Simulation summary

formula	space group	theory	result
monoclinic Au3 La2 Pd2	C2/m, no. 12	r²SCAN	heat of formation -0.8 eV per atom
orthorhombic In2 La1 O4	Cmcm, no. 63	GGA-PBEsol	incompressibility 136 GPa
monoclinic Ba1 Cl6 Te1	C2, no. 5	GGA-PBEsol	hole eff. mass (directional harmonic avg.) 0.567 m₀
orthorhombic Au2 Bi1 In3 Ni10	Pmmm, no. 47	r²SCAN	heat of formation 0.0 eV per atom